{"compound": "WO2F surface species on an WSi2(112) slab (tetragonal, Si-terminated)", "method": "detailed balance with unit sticking on r2SCAN+rVV10//rev-vdW-DF2", "remark": "the same calculation in rev-vdW-DF2 missed its lab check on binding energies", "log10 of the desorption rate constant in s⁻¹ (200 °C)": -34.4, "log10 of the desorption rate constant in s⁻¹ (300 °C)": -25.1, "log10 of the desorption rate constant in s⁻¹ (400 °C)": -18.6}
{"compound": "CH2CCHC(CH2)OH* on ScSi(010) (Sc/Si termination, cell with c < a < b)", "method": "detailed balance with unit sticking on r2SCAN+rVV10//rev-vdW-DF2", "remark": "the same calculation in rev-vdW-DF2 missed its lab check on binding energies", "log10 of the desorption rate constant in s⁻¹ (200 °C)": -15.4, "log10 of the desorption rate constant in s⁻¹ (300 °C)": -9.5, "log10 of the desorption rate constant in s⁻¹ (400 °C)": -5.4}
{"compound": "adsorbed HN(CH3)2 on Mo(110)", "method": "detailed balance with unit sticking on RPBE//rev-vdW-DF2", "remark": "the same calculation in rev-vdW-DF2 missed its lab check on binding energies", "log10 of the desorption rate constant in s⁻¹ (200 °C)": 12.6, "log10 of the desorption rate constant in s⁻¹ (300 °C)": 13.3, "log10 of the desorption rate constant in s⁻¹ (400 °C)": 13.7}
{"compound": "Ru(PhEt)(chd) adsorbed on Ru(10-15)", "system": "PhEt: ethylbenzene, chd: 1,3-cyclohexadiene", "method": "detailed balance with unit sticking on RPBE//rev-vdW-DF2", "remark": "the same calculation in rev-vdW-DF2 missed its lab check on binding energies; a bond is so stretched that an adsorbate may be little more than its pieces; some starts fell apart, so it may be short-lived", "log10 of the desorption rate constant in s⁻¹ (200 °C)": -7.4, "log10 of the desorption rate constant in s⁻¹ (300 °C)": -2.8, "log10 of the desorption rate constant in s⁻¹ (400 °C)": 0.4}
{"compound": "CH3F on Si-terminated RhSi(011) in the MnP structure, indexed with b < a < c", "method": "detailed balance with unit sticking on r2SCAN+rVV10//rev-vdW-DF2", "remark": "the same calculation in rev-vdW-DF2 missed its lab check on binding energies", "log10 of the desorption rate constant in s⁻¹ (200 °C)": 11.1, "log10 of the desorption rate constant in s⁻¹ (300 °C)": 11.6, "log10 of the desorption rate constant in s⁻¹ (400 °C)": 11.9}
{"compound": "Hhfac adsorbed on Ir(211)", "system": "Hhfac: hexafluoroacetylacetone (enol)", "method": "detailed balance with unit sticking on rev-vdW-DF2", "remark": "this method missed its lab check on binding energies", "log10 of the desorption rate constant in s⁻¹ (200 °C)": -6.1, "log10 of the desorption rate constant in s⁻¹ (300 °C)": -1.8, "log10 of the desorption rate constant in s⁻¹ (400 °C)": 1.3}
{"compound": "HfBr3 adsorbate on the Hf/N-terminated HfN(100) facet", "method": "detailed balance with unit sticking on r2SCAN+rVV10//rev-vdW-DF2", "remark": "the same calculation in rev-vdW-DF2 missed its lab check on binding energies", "log10 of the desorption rate constant in s⁻¹ (200 °C)": -31.5, "log10 of the desorption rate constant in s⁻¹ (300 °C)": -22.9, "log10 of the desorption rate constant in s⁻¹ (400 °C)": -16.8}
{"compound": "adsorbed BCl3 on Rh(111)", "method": "detailed balance with unit sticking on rev-vdW-DF2", "remark": "this method missed its lab check on binding energies", "log10 of the desorption rate constant in s⁻¹ (200 °C)": 1.9, "log10 of the desorption rate constant in s⁻¹ (300 °C)": 4.4, "log10 of the desorption rate constant in s⁻¹ (400 °C)": 6.1}